Simulation summary

Within DFT-r2SCAN, NaHS (P2₁/m) is found to have a V/N of 17.0 Å³ per atom.